Within DD-PBE0 on HSE06 geometries, Cd on Ga's site next to Sn on Ga's site in wurtzite GaN [P63mc] (charge +1, spin 1/2, about Cs symmetry, nucleus: Ga with 4 N at 1.93 to 1.95 Å, 1.95 Å from the atom with the most spin) is found to have a ⁶⁹Ga nuclear quadrupole coupling eQV_zz/h of 13.6 MHz and a Voronoi spin population of the atom of -0.005 electrons.